First-principles data

| Crystal | Space group | System | Theory | Remark | Result |
|---|---|---|---|---|---|
| CoPd$_{3}$Se$_{6}$ | R-3 | - | rVV10 | - | density of states within about 0.4 eV of the Fermi level 0.561 states/eV per atom |
| CNbTi | R3m | silicon atom occupying a carbon lattice site (site 2 of 2), 1 out of 8 | rev-vdW-DF2 | - | density of states within about 0.4 eV of the Fermi level 0.670 states/eV per atom |
| Pt$_{3}$W | Pmmn | neutral vacant tungsten site, 32-site supercell | PBEsol | - | density of states within about 0.4 eV of the Fermi level 0.674 states/eV per atom |
| Rh$_{6}$VZr | P4/mmm | - | r2SCAN+D3(BJ) | - | density of states within about 0.4 eV of the Fermi level 0.710 states/eV per atom |
| GeNi$_{3}$PdSi$_{3}$ | Pm | neutral vacant germanium site, 32-site supercell | r²SCAN | - | density of states within about 0.4 eV of the Fermi level 0.288 states/eV per atom |
| Ga$_{2}$Ni$_{5}$Sb | I4/mmm | neutral antimony antisite on the gallium site, 32-site supercell | HISS | - | density of states within about 0.4 eV of the Fermi level 0.331 states/eV per atom |
| HfPd$_{6}$Ta | P6$_{3}$/mmc | - | r²SCAN | - | density of states within about 0.4 eV of the Fermi level 0.310 states/eV per atom |
| MoNiP$_{2}$Sr | I-4m2 | neutral vacant phosphorus site, 25-site supercell | PBEsol | - | density of states within about 0.4 eV of the Fermi level 0.617 states/eV per atom |
| ScSi$_{8}$Y$_{7}$ | C2/m | dopants close together | GAM | - | density of states within about 0.4 eV of the Fermi level 0.520 states/eV per atom |
| LaScPd6 | P4/mmm | - | PBEsol | - | density of states within about 0.4 eV of the Fermi level 0.543 states/eV per atom |
| CNb$_{2}$ | P-3m1 | cadmium atom occupying a niobium lattice site, 1 out of 18 | r2SCAN+SOC | - | density of states within about 0.4 eV of the Fermi level 0.390 states/eV per atom |
| IrSiTa | Pnma | silver atom occupying a tantalum lattice site, 1 out of 8 | LDA | - | density of states within about 0.4 eV of the Fermi level 0.419 states/eV per atom |
| AlPt$_{3}$Si$_{4}$Y$_{2}$ | P-4m2 | lutetium atom occupying an yttrium lattice site, 1 out of 8 | r²SCAN | - | density of states within about 0.4 eV of the Fermi level 0.253 states/eV per atom |
| Al$_{3}$Pd$_{7}$ | P-1 | indium atom occupying an aluminum lattice site (10-fold site), 1 out of 9 | PBEsol | - | density of states within about 0.4 eV of the Fermi level 0.323 states/eV per atom |
| Bi$_{4}$NiPdPt$_{2}$ | P2/m | - | r²SCAN | - | density of states within about 0.4 eV of the Fermi level 0.506 states/eV per atom; energy of mixing from NiPtBi2 and PdPtBi2 in the P-3m1 structure 10.03 meV/atom |
| Ba$_{2}$EuNbO$_{6}$ | I4/m | - | r²SCAN | doubtful: the run may have ended in a false, metastable or unconverged electronic or spin state | density of states within about 0.4 eV of the Fermi level 0.291 states/eV per atom; largest spin moment on one atom 5.987 μB |
| BiNbSi | P4/nmm | - | HSE06 | - | density of states within about 0.4 eV of the Fermi level 0.222 states/eV per atom |
| CGaTa$_{2}$ MAX phase | P6$_{3}$/mmc | yttrium atom occupying a tantalum lattice site, 1 out of 16 | HSE06 | - | density of states within about 0.4 eV of the Fermi level 0.281 states/eV per atom |
| Ge$_{3}$NiSr | I4mm | - | PBEsol | - | density of states within about 0.4 eV of the Fermi level 0.330 states/eV per atom |
| Hf2Pt9Bi | P4/mmm | neutral Pt vacancy (site 2 of 4), 24-atom cell | r2SCAN+SOC | - | density of states within about 0.4 eV of the Fermi level 0.413 states/eV per atom |
| B$_{6}$Nb$_{2}$TiV$_{2}$ | Cmmm | tantalum atom occupying a niobium lattice site, 1 out of 8 | r²SCAN | - | density of states within about 0.4 eV of the Fermi level 0.246 states/eV per atom |
| W4Ir5Zn | P4/mmm | - | r2SCAN+SOC | - | density of states within about 0.4 eV of the Fermi level 0.448 states/eV per atom |
| Co$_{3}$La$_{2}$NiSi$_{4}$ | C222 | zinc atom occupying a cobalt lattice site (site 1 of 3), 1 out of 9 | PBEsol | - | density of states within about 0.4 eV of the Fermi level 0.777 states/eV per atom; spin polarisation near the Fermi level -0.24 %; largest spin moment on one atom 0.694 μB |
| AuGa$_{4}$Pd$_{3}$Sr$_{2}$ | P-4m2 | - | PBEsol | - | density of states within about 0.4 eV of the Fermi level 0.503 states/eV per atom |